Computed values

amorphous InGaZnO4 (cooled at 3 K/ps), In atom (neighbours O at 2.05, 2.13, 2.14, 2.17 and 2.41 Å; nearest metal Ga at 3.05 Å; 3.35 Å from the defect) at interstitial H (charge 0; as H on metal; nearest metals Zn at 1.8 Å, Ga at 2.7 Å, Zn at 2.8 Å, Ga at 3.1 Å and Ga at 3.2 Å)
functional: HSE06 on r2SCAN geometries
remark: a learned potential made the glass; this method's Ga and In couplings were 30 to 70% too small in two measured radicals; the isotropic part lacks core polarization; this form is never the stable one in HSE06
¹¹⁵In Fermi contact hyperfine coupling: -16.3 MHz
A_min(¹¹⁵In) (hyperfine principal value of smallest magnitude): -15.9 MHz
principal ¹¹⁵In hyperfine coupling constant of intermediate magnitude: -16.3 MHz
largest-magnitude principal value of the ¹¹⁵In hyperfine tensor: -16.7 MHz